| Formula | Case | Functional | Y-Cl distance (bond that the reaction breaks) [Å] | Y-Cl Mayer bond order (bond that the reaction breaks) | Si-Si distance (bond that the reaction breaks) [Å] | Si-Si Mayer bond order (bond that the reaction breaks) | Y-Si distance (bond that the reaction forms) [Å] | Y-Si Mayer bond order (bond that the reaction forms) |
|---|---|---|---|---|---|---|---|---|
| gas-phase adduct of YCl$_{3}$ with Si$_{2}$Cl$_{6}$ preceding the silylation step that forms Y(SiCl$_{3}$)Cl$_{2}$ and SiCl$_{4}$ | spin singlet | ωB97X-D3(BJ) | 2.47 | 0.89 | 2.33 | 0.90 | 4.02 | 0.00 |